| formula | space group | case | theory | result |
|---|---|---|---|---|
| hexagonal Al3Zr5C | P63/mcm | (10-10) face, terminated by Al over Zr | r²SCAN | outer atoms move out from slab middle (Al) 0.01 Å |
| cubic YOF | F-43m | (110) face, terminated by YOF over YOF | r²SCAN | outer atoms move out from slab middle (Y) -0.19 Å; outer atoms move out from slab middle (O) -0.20 Å; outer atoms move out from slab middle (F) 0.24 Å |
| tetragonal Sc2Sr3O5Te | P4/mmm | (102) face, terminated by a half-occupied layer of Sr over O | r²SCAN | outer atoms move out from slab middle (Sr) -0.64 Å |
| rhombohedral Ca3P2O8 | R-3m | (10-11) face, terminated by a half-occupied layer of Ca over Ca and O | r²SCAN | outer atoms move out from slab middle (Ca) -0.58 Å |
| AuSc3O6 | P-1 | (100) surface, ending in O over Sc | r²SCAN | outer atoms move out from slab middle (O) -0.17 Å |
| tetragonal In3BiTe2 | I4/mmm | (101) face, terminated by a half-occupied layer of Bi over In | r²SCAN+rVV10 | outer atoms move out from slab middle (Bi) 0.09 Å |
| orthorhombic Sr2BN2Cl | Pnma | (100) face, terminated by Cl over Sr | r²SCAN | outer atoms move out from slab middle (Cl) 0.29 Å |
| Ca2RhZn3 | R-3m | (10-11) surface, ending in half a plane of Zn over Ca | r²SCAN | outer atoms move out from slab middle (Zn) -0.31 Å |
| orthorhombic Sn2Al2Sr3 | Immm | (101) face, terminated by a half-occupied layer of Sr over Sn | r²SCAN | outer atoms move out from slab middle (Sr) -0.01 Å |
| tetragonal ThB4 | P4/mbm | (100) face, terminated by ThB over B | r²SCAN | outer atoms move out from slab middle (B) 0.02 Å; outer atoms move out from slab middle (Th) -0.05 Å |
| V3AsTe3 | P63/m | (10-10) surface, ending in Te over V | r²SCAN | outer atoms move out from slab middle (Te) 0.11 Å |
| hexagonal Sn6V6Ho | P6/mmm | (0001) face, terminated by a half-occupied layer of Sn over Sn | r²SCAN | outer atoms move out from slab middle (Sn) 0.08 Å |
| hexagonal Ga3IrSc3Si2 | P-62m | (10-11) face, terminated by a half-occupied layer of Ga over Sc | r²SCAN | outer atoms move out from slab middle (Ga) -0.15 Å |
| Mg2GaVN4 | Pmn21 | (110) surface, ending in Ga over N | r²SCAN | outer atoms move out from slab middle (Ga) -0.35 Å |
| monoclinic LaSO4Cl | P21/c | (010) face, terminated by La over O | r²SCAN | outer atoms move out from slab middle (La) -0.48 Å |
| orthorhombic Au3YCa2 | Cmmm | (110) face, terminated by a half-occupied layer of Au over Ca, Au and Y | r²SCAN | outer atoms move out from slab middle (Au) -0.29 Å |
| Cs4PbO4 | P21/c | (101) surface, ending in 2 O over O | r²SCAN+rVV10 | outer atoms move out from slab middle (O) -0.61 Å |
| hexagonal ZnO | P63mc | (10-10) face, terminated by a half-occupied layer of ZnO over ZnO | r²SCAN | outer atoms move out from slab middle (Zn) -0.43 Å; outer atoms move out from slab middle (O) -0.07 Å |
| rhombohedral Cu4SrAs2 | R-3m | (0001) face, terminated by a half-occupied layer of Sr over As | r²SCAN | outer atoms move out from slab middle (Sr) -0.25 Å |
| Mn3GaN | Pm-3m | (111) surface, ending in half a plane of N over Mn3Ga | r²SCAN | outer atoms move out from slab middle (N) -0.19 Å |
| SrCo(AsO4)(OH) | P212121 | (010) surface, ending in O over H and 2 O | r²SCAN+U | outer atoms move out from slab middle (O) -0.16 Å |
| monoclinic Ti4NiS8 | C2/m | (20-1) face, terminated by a half-occupied layer of Ni over 4 S | r²SCAN | outer atoms move out from slab middle (Ni) -0.69 Å |
| aragonite-type LaBO3 | - | (100) face, terminated by BO3 over 2 La | r²SCAN | outer atoms move out from slab middle (B) -0.12 Å |
| rhombohedral Sn2ZnCa4 | R-3m | (01-12) face, terminated by a half-occupied layer of Zn over 2 Ca | r²SCAN | outer atoms move out from slab middle (Zn) -0.19 Å |